Calculated properties

cubic CsAlO$_{2}$ (Fd$\bar{3}$m, #227) was studied in r²SCANh, where its static permittivity equals 11.1.